HfCo2 (No. 227) was studied in vdW-DF2, where its density of electronic states g(E) within roughly 0.4 eV on either side of the Fermi level equals 1.464 states/eV per atom.

Li2VS2 (No. 42) was studied in PBEsol, where its density of electronic states g(E) within roughly 0.4 eV on either side of the Fermi level equals 0.510 states/eV per atom, its spin polarisation in the vicinity of the Fermi level equals 25.78 % and its maximum local spin moment equals 1.507 Bohr magnetons.